First-principles data

CuCo [R-3m, #166], Au_Cu center (next to 3 Co and 9 Cu), with 6.25% gold by DFT (r2SCAN) -> density of states within about 0.4 eV of the Fermi level 0.576 states/eV per atom, spin polarisation near the Fermi level -53.33 %, net spin moment of the cell 29.29 μB, largest spin moment on one atom 1.933 μB
InBa2O3Cl [P4/nmm, #129], (100) facet, 10.5 Å thick by SevenNet-0 (machine-learned potential) -> surface energy 0.64 J/m2
WSnZr2S6Se2 [Cm, #8] by DFT (LDA) -> density of states within about 0.4 eV of the Fermi level 0.362 states/eV per atom
Zn3RhLa2 [Pmm2, #25], Pt_Rh center, substituted fraction x = 1/4 by DFT (PBEsol) -> density of states within about 0.4 eV of the Fermi level 0.729 states/eV per atom